First-principles data

formula	symmetry	case	method	remark	highest phonon wavenumber at q = 0 (without LO–TO splitting) [cm⁻¹]
beta-brass (CuZn)	Pm-3m	+2% (111) biaxial strain, out-of-plane dimension fixed	MACE-MPA-0 (machine-learned potential)	without LO-TO splitting	181